Computed values

Calculations on PuZn2 (Fd-3m) with r²SCAN yield a sizes of spin moments (with spin-orbit coupling, Pu) of 4.95 μB.

Calculations on Yb$_{2}$AmNbO$_{6}$ (No. 7) with r²SCAN yield a sizes of spin moments (with spin-orbit coupling, Am) of 5.68 μB and a net spin moment (with spin-orbit coupling) of 6.05 μB per formula unit.

Calculations on RbBaNpS$_{4}$ (No. 107) with r2SCAN+rVV10 yield a sizes of spin moments (with spin-orbit coupling, Np) of 2.10 μB.

With r2SCAN+U+rVV10, we obtain for CoWTeO6 (P21212) a sizes of spin moments (with spin-orbit coupling, Co) of 2.62 μB.